ZrTi5Ga2O2 in #38
functional: DFT (r2SCAN)
lattice constant a: 8.423 angstrom
b-axis length: 3.165 angstrom
lattice constant c: 10.51 angstrom
D_calc: 5.949 g/cm^3
average nearest-neighbor distance ⟨dNN⟩: 2.229 angstrom

C28H32CdO9 in #5
functional: r2SCAN+D4
computed minimum direct band gap: 3.118 eV

V6MoFe in #123, +2.4% biaxial strain in the (001) plane
functional: DFT-PBEsol
average DOS within approximately ±0.2 eV of the Fermi level: 1.016 states/eV per atom
E_strain: 16.54 meV/atom
average in-plane stress (tensile positive): 8.535 GPa

Cd6SSeTe4 in #164
functional: MACE-MPA-0 (machine-learned potential)
B0: 45 GPa

Ag2Cu5 in #139, started as I4/mmm
functional: DFT-PBEsol
remark: without LO-TO splitting
highest phonon wavenumber at q = 0 (without LO–TO splitting): 247 cm^-1

Cs2NbVS4 in P-6m2
functional: DFT (r2SCAN)
mean atomic volume: 22.0 Å³/atom

Co2Pt5Ir3Si5 in #160, on the lattice of Co2Pt5Ni3Si5
functional: DFT (r2SCAN)
average nearest-neighbor distance ⟨dNN⟩: 2.332 angstrom
mean bond length between the Ir site and its 8 nearest neighbours: 2.498 angstrom

Pb4Hf3O10 in #139, on the lattice of Ba4Hf3O10
functional: DFT-PBEsol
computed minimum direct band gap: 2.078 eV

C4H7N3Se2 in P21/c
functional: HSE06+D3
d_avg (Se site to first-shell neighbours): 1.849 angstrom

Sc5Sb4S in #71
functional: DFT (r2SCAN)
lattice constant a: 4.046 angstrom
b-axis length: 5.798 angstrom
lattice constant c: 20.46 angstrom
D_calc: 5.146 g/cm^3
average nearest-neighbor distance ⟨dNN⟩: 2.844 angstrom
shortest Sb–neighbor distance in the first coordination shell: 2.873 angstrom

Sc3VHf3N8 in R-3m
functional: MACE-MPA-0 (machine-learned potential)
softest optical mode frequency at q = 0 (negative if unstable): 81.23 cm^-1

Cu4Al2InBS8 in #5, -0.5% biaxial strain in the (001) plane
functional: SCAN
orientationally averaged effective hole mass (harmonic average): 0.926 m0